First-principles data

According to DFT (r2SCAN), an In atom (bonded to 6 O; 3.96 Å from the defect) at an O vacancy holding two H (charge +2; as one H on metal and a hydroxyl; the missing O was bonded to 1 In, 1 Ga and 1 Zn; nearest metals Zn at 1.9 Å, Ga at 2.0 Å, In at 2.5 Å, Ga at 2.7 Å and Ga at 3.1 Å) in amorphous InGaZnO4 (remark: such values missed their lab check, which had only other elements; a learned potential made the glass) has a ¹¹⁵In quadrupolar coupling constant C_Q of -99 MHz and an asymmetry parameter of the nuclear quadrupole interaction of 0.80.